First-principles data

A sheet of PbSnS2 was studied in GGA-PBEsol, where its lattice constant a equals 4.111 Å, its mean distance to the nearest neighbour equals 2.596 Å, its height between the outermost atoms equals 2.843 Å and its mean distance from S to its nearest neighbour equals 2.596 Å.
Neutral $\mathrm{Ge_{Si}}$ in Ge$_2$SiN$_4$ in Cc, #9 (pure-element reservoirs, 28-atom supercell) was studied in revPBE+D3 (remark: doubtful: it includes the strain energy of another functional's geometry), where its formation energy equals 2.69 eV.